First-principles data

## RbBr (Fm-3m), on the lattice of KBr
PBE+D3(BJ)+SOC results
hole mass (harmonic mean over directions): 1.194 m_e

## 4H-GeC, biaxially strained by +1% in the (0001) plane
r2SCAN results
hole mass (harmonic mean over directions): 0.379 m_e
energy relative to the unstrained cell: 3.571 meV/atom
mean in-plane stress, positive in tension: 4.883 GPa

## Ti$_{2}$N$_{2}$O (Cc)
PBEsol results
remark: doubtful
hole mass (harmonic mean over directions): 1.096 m_e

## 1:2 ordered perovskite Nb$_{2}$MgBa$_{3}$O$_{9}$, under 10 GPa
PBEsol results
remark: doubtful
hole mass (harmonic mean over directions): 1.176 m_e

## GaAl3N4 (P-43m), +1.6% biaxial strain in the (001) plane
PBE results
hole mass (harmonic mean over directions): 0.611 m_e

## TaBiSr$_{2}$O$_{6}$ (Pmm2)
PBE results
remark: doubtful
hole mass (harmonic mean over directions): 1.069 m_e

## ordered Li$_{3}$P$_{0.5}$As$_{0.5}$ (P$\bar{6}$m2), ε$_{biax}$ = +4.5% in the (10$\bar{1}$0) plane, all other strains zero
AM05 results
hole mass (harmonic mean over directions): 0.447 m_e
energy relative to the unstrained cell: 17.03 meV/atom
mean in-plane stress, positive in tension: 3.516 GPa

## AgLiCl$_{2}$ (R3m)
optB88-vdW results
remark: doubtful
hole mass (harmonic mean over directions): 2.534 m_e